First-principles data

formula & space group & system & theory & result \\
\hline
Zr4Si2CN & P-3m1, #164 & -2.25% biaxial strain parallel to (0001), zero out-of-plane strain & GGA-PBEsol & lowest q = 0 optical phonon frequency ν_opt (minus sign if imaginary) 91.85 cm-1 \\
scheelite calcium tungstate & - & +3% strain along [001], no Poisson relaxation & HSE & lowest q = 0 optical phonon frequency ν_opt (minus sign if imaginary) 79.87 cm-1 \\
KLaO2 & R3m, #160 & - & r²SCAN & lowest q = 0 optical phonon frequency ν_opt (minus sign if imaginary) 69.04 cm-1 \\
CsNaMoCl6 & P312 & +2.4% biaxial strain in the (0001) plane, other dimensions held & GGA-PBEsol & lowest q = 0 optical phonon frequency ν_opt (minus sign if imaginary) 21.71 cm-1 \\
KSrRhF6 & P312, #149 & - & r2SCAN+D3(BJ)-ATM & lowest q = 0 optical phonon frequency ν_opt (minus sign if imaginary) -63.73 cm-1; ⟨ε∞⟩ 2.289; zero-frequency electronic refractive index (directional average) 1.513; linear birefringence (e-ray index minus o-ray index) -0.018 \\
Mg2HgCd2S5 & I-4m2 & at 1.5 GPa & GGA-PBEsol & lowest q = 0 optical phonon frequency ν_opt (minus sign if imaginary) 26.67 cm-1 \\
indium monoselenide & C2/m, #12 & - & PET-MAD-S 1.6+D3(BJ) (machine-learned potential) & lowest q = 0 optical phonon frequency ν_opt (minus sign if imaginary) 58.42 cm-1 \\
N2SeS2O2 & C2/c, #15 & under an applied pressure of 1 GPa & HSE06+D3(BJ) & lowest q = 0 optical phonon frequency ν_opt (minus sign if imaginary) 37.67 cm-1 \\
RaCd2Sb2 & P-3m1, #164 & - & HSE & lowest q = 0 optical phonon frequency ν_opt (minus sign if imaginary) 41.10 cm-1 \\
InGa3As2Sb2 & Amm2 & - & PET-MAD-S 1.6 (machine-learned potential) & lowest q = 0 optical phonon frequency ν_opt (minus sign if imaginary) 47.75 cm-1; average lattice thermal conductivity at 300 K 14.62 W/m-K; directionally averaged lattice thermal conductivity at 300 K without isotope scattering 14.78 W/m-K \\
Ru4PtAl5 & P4/mmm, #123 & in the Co4PtAl5 lattice & HSE & lowest q = 0 optical phonon frequency ν_opt (minus sign if imaginary) 84.22 cm-1 \\
Al2TeSe4 & I4/m & -2% uniaxial strain along [110] & SOGGA & lowest q = 0 optical phonon frequency ν_opt (minus sign if imaginary) 93.32 cm-1; ⟨ε∞⟩ 10.55; zero-frequency electronic refractive index (directional average) 3.248 \\
Sc2Ru3Sn & Cmmm, #65 & - & PET-MAD-S 1.6 (machine-learned potential) & lowest q = 0 optical phonon frequency ν_opt (minus sign if imaginary) 95.97 cm-1 \\
InGaAl2N4 & C2/m, #12 & under an applied pressure of 4 GPa & HSE & lowest q = 0 optical phonon frequency ν_opt (minus sign if imaginary) 155.2 cm-1 \\
Al4As3Sb & P-4m2 & - & r²SCAN & lowest q = 0 optical phonon frequency ν_opt (minus sign if imaginary) 70.67 cm-1; average lattice thermal conductivity at 300 K 49.21 W/m-K; κ_lat ⊥ c at 300 K 55.37 W/m-K; c-axis phonon thermal conductivity κph at T = 300 K 36.89 W/m-K; directionally averaged lattice thermal conductivity at 300 K without isotope scattering 49.93 W/m-K \\
Rb2CdF2Cl2 & I4/mmm, #139 & - & PET-MAD-S 1.6+D3(BJ) (machine-learned potential) & lowest q = 0 optical phonon frequency ν_opt (minus sign if imaginary) 57.49 cm-1 \\